DFT results

formula  symmetry  case  theory  remark  result
Si(100)-p(2×2) (clean, buckled dimers)  -  Cl atom (bonded to B; one of 3 alike) of intact adsorbed BCl3, adsorption density 0.85 nm⁻²  r2SCAN ΔSCF on r2SCAN+rVV10 geometries  its lab check passed, but had no case like this; at best metastable, as a reacted form is lower  chlorine 2p3/2 ionisation energy referred to the adsorbate-free surface's vacuum level after calibration against a single measured line 203.24 eV
Mo₂N (dimolybdenum nitride)  I4₁/amd, #141  random substitution of molybdenum by aluminum, 3.1 defects per 100 lattice sites, i.e. 5% of the Mo sublattice  DFT (PBEsol)  the perfect host distorts too; even the perfect host changes shape in PBEsol, so it may not keep this structure  smallest nearest-neighbour separation between aluminum atoms 2.85 Å; closest Al···N contact 1.97 Å; closest Al···Mo contact 2.65 Å; smallest nearest-neighbour separation between nitrogen atoms 2.72 Å; closest N···Mo contact 2.06 Å; smallest nearest-neighbour separation between molybdenum atoms 2.60 Å
Σ19 (116)[1-10] symmetric tilt grain boundary in rock-salt MgO  -  -  r2SCAN meta-GGA  from thin grains and few k-points, so it can be tenths of an eV off  calculated bandgap 3.17 eV
sinoite (disilicon dinitride oxide)  -  Vac_N–O_N complex, charge -1, spin 1/2, about C1 symmetry, nucleus: Si with 1 O at 1.65 Å, 2 N at 1.75 to 1.77 Å and 1 Si at 2.25 Å, 2.25 Å from the atom with the most spin  HSE06 hybrid DFT  the isotropic part lacks core polarization  ²⁹Si HFC Axx (principal value of smallest magnitude) 17.5 MHz; intermediate-magnitude principal value of the ²⁹Si hyperfine tensor 25.1 MHz; ²⁹Si principal hyperfine coupling constant of largest magnitude 27.9 MHz
monoclinic HfO2  P21/c  Ti on Hf's site next to a vacancy of O, charge -1, spin 1/2, on the O site with 3 Hf at a mean 2.08 Å, about C1 symmetry, nucleus: O with 2 Hf at 2.02 to 2.09 Å and 1 Ti at 2.04 Å, 2.04 Å from the atom with the most spin  DD-PBE0 on HSE06 geometries  the sign means little, as η is near 1  nuclear quadrupole coupling constant of ¹⁷O 0.75 MHz
unimolecular decomposition GeClBr₃⁻ → Br + GeClBr₂⁻ in vacuum  -  -  ωB97M-V//ωB97X-D3(BJ)  not checked against measurements  fragmentation energy at 0 K 1.37 eV
reaction Co(iPr-dad)* → Co(CH3CH(CH3)NCHCNCH(CH3)CH3)* + H* on Co/Si-terminated CoSi(100)  -  iPr-dad: 1,4-diisopropyl-1,4-diazabutadiene  harmonic transition-state theory on optB88-vdW//rev-vdW-DF2  the same calculation in rev-vdW-DF2 missed its lab check on barriers; the program warned about an electronic state  log10 k_fwd (s⁻¹) at 200 °C 7.9; log10 k_fwd (s⁻¹) at 300 °C 9.0; log10 k_fwd (s⁻¹) at 400 °C 9.8; log10 kb (s⁻¹ per site, unit coverages) at 300 °C 9.0
bixbyite indium sesquioxide  -  vanadium incorporated on the indium sublattice, lowest-energy structure taken separately for each charge  r2SCAN meta-GGA  not checked against measurements  relaxation volume at charge +1, Fermi level at the top of the valence band -8.5 Å^3; relaxation volume at charge +1, Fermi level at the bottom of the conduction band -3.1 Å^3
pristine W(110)  -  Mo(C6H6)2 adsorbed on a full inhibitor layer of bis(dimethylamino)dimethylsilane (bound by SiMe2(NMe2)2 → SiC4H12N* + C2H6N*; 1.3 per nm²), less one molecule per cell,, simulation cell cross-section 1.48 nm²  optB88-vdW//r2SCAN+rVV10  not checked against measurements; a structure isn't fully relaxed  non-dissociative adsorption energy (negative if bound) -3.27 eV
the gas-phase silylation Cu(iPr-amd) + SiH4 → Cu(SiH3) + HiPr-amd  -  HiPr-amd: N,N'-diisopropylacetamidine, iPr-amd: N,N'-diisopropylacetamidinate  PW6B95-D3(BJ)//ωB97X-D3(BJ)  not checked against measurements  enthalpy of activation at 298 K (singlet pathway, from separated reactants) -8.8 kJ/mol
2H-WSe2  P63/mmc  As on W's site  HSE06 hybrid DFT  a charge may not be stable; a further charge may be stable; this method missed its lab check  lowest charge state that is stable -1 e
wurtzite ZnO with Mg on 33.3% of the cation sites  -  (0001) film at -3% biaxial strain, one quasi-random Zn32Mg16O48 cell, single domain  r2SCAN meta-GGA  not checked against measurements  e33 0.99 C m⁻²; e31 -0.77 C m⁻²; e15 -0.61 C m⁻²; effective piezoelectric stress coefficient e31,f of a clamped film -1.20 C m⁻²
gaseous Ir(CO)3(NO)  -  name: tricarbonyl(nitrosyl)iridium  ωB97M-V//ωB97X-D3(BJ)  not checked against measurements; far from the other functionals  adiabatic ionisation energy 7.80 eV
RuSi  Pm-3m  Si vacancy  r2SCAN meta-GGA  -  relaxation volume in a 108-site supercell -6.1 Å^3
Hf₂Si₂O₅N₂ glass  -  reaction Hf-O + H2O → Hf-OH + H-O of one molecule with one Hf-O bond, at one 2.11 Å bond picked as typical, with the attacked Hf bonded to 4 O and 2 N, and the leaving O to 1 Si and 2 Hf at angles of 97° and 100° to the bond, with the molecule beside it, before it reacts  r2SCAN+rVV10  a learned potential made the glass; other bonds change too  atoms-in-molecules (AIM) charge on the Hf undergoing attack 2.53 e; Bader charge on the leaving O atom -1.47 e; Bader charge on the O atom of the molecule -1.32 e; Bader charge on the transferred H atom 0.66 e
removal of one fluorine atom from an isolated MnF₃ molecule to leave MnF₂  -  -  B2GP-PLYP-D3(BJ)//ωB97X-D3(BJ)  not checked against measurements  dissociation energy at 0 K 2.93 eV
cyclo[CH₂CH₂CH₂CH₂CH] surface species on molybdenum (111)  -  -  rev-vdW-DF2  this method missed its lab check  energy of formation from CH₄(g) and H₂(g) 3.12 eV
S-site W in free-standing 2H-MoS₂ single layer  -  -  HSE06 hybrid DFT  -  preferred charge state when the Fermi level lies at the middle of the band gap 0.00 e; most positive stable charge state 1 e; stable charge state, min. -1 e
a-Si₃N₄ with 4.3 NH₂/nm² and 4.3 NH/nm²  -  reaction [C4H10N]H* + Hf(NMe2)4 → [C4H10N]Hf(NMe2)3* + HNMe2 (Hf(NMe2)4 = tetrakis(dimethylamido)hafnium) at a full inhibitor layer of butylamine (bound by BuNH2 → C4H11N*; 1.7 per nm²), less one molecule per cell,, cell footprint 1.16 nm², gas pressure set to 10 Pa  transition-state theory on r2SCAN+rVV10  not checked against measurements; its edge-sharing tetrahedra may be unusually reactive; one patch of a glass that a learned potential made; the slab has a lower form; with estimated vibrations  log10 of the first-order pre-exponential factor for reaction of the adsorbed species in s⁻¹ at 250 °C 13.1; log10[k(250 °C)/s⁻¹] for the adsorbed precursor state reacting 4.9
pristine Ru(0001)  -  reaction [C4H10O3P]H* + HfCl4 → [C4H10O3P]HfCl3* + HCl at a full inhibitor layer of butylphosphonic acid (bound by BuPO3H2 → PC4H10O3* + ½ H2; 5.7 per nm²), less one molecule per cell,, cell footprint 1.57 nm², gas pressure set to 10 Pa  transition-state theory on r2SCAN+rVV10  not checked against measurements; from a constrained structure, not a true saddle; the reference layer relaxed to a lower form; the top may be a constrained point on the way into the layer; with estimated vibrations  log10 of the first-order pre-exponential factor for reaction of the adsorbed species in s⁻¹ at 250 °C 13.0; log10[k(250 °C)/s⁻¹] for the adsorbed precursor state reacting -0.1
amorphous In-Zn oxide (In:Zn = 1:2)  -  O atom (neighbours In at 2.04 Å (which has 4 O), Zn at 2.05 Å (5 O), Zn at 2.06 Å (4 O), In at 2.20 Å (4 O); 2.32 Å from the defect) at an O vacancy holding one H (charge +1; as H on metal; the missing O was bonded to 4 In; nearest metals In at 1.9 Å, In at 2.2 Å, In at 2.5 Å, Zn at 2.9 Å and In at 2.9 Å)  r2SCAN ΔSCF  not checked against measurements; a learned potential made the glass; without the cell's charged background, about 0.2 eV higher per unit of positive charge  O 1s XPS binding energy shift vs. the mean over O atoms in the defect-free film 0.40 eV
amorphous SiO2 with 4.1 Si-CH3 per nm²  -  C atom (in a molecule with no bond to the surface; bonded to H, C and N; 1.4 Å below the adsorbate-free surface's top heavy atom) of intact adsorbed imidazole, coverage 0.69 per nm²  r2SCAN on r2SCAN+rVV10 geometries  one small patch, and a learned potential made the glass  ground-state partial charge on C from Bader analysis 0.38 e; Bader charge of C with the core hole (hole charge included) -0.79 e; Bader electrons gained by the adsorbate upon core-hole creation (overestimates the charge transfer) 0.08
rutile TiO2  P42/mnm  Ba on Ti's site, with the pure elements as reservoirs  r2SCAN with HSE06 band edges  not converged with the cell's size; not checked against measurements  midgap formation energy 7.03 eV; favoured charge state with the Fermi energy at the middle of the band gap -2 e
gas-phase dissociative electron attachment e⁻ + HfCl4(thf) → HfCl3(thf)⁻ + Cl  -  thf: tetrahydrofuran  r2SCAN-D4//ωB97X-D3(BJ)  not checked against measurements  thermodynamic threshold energy at 0 K 4.63 eV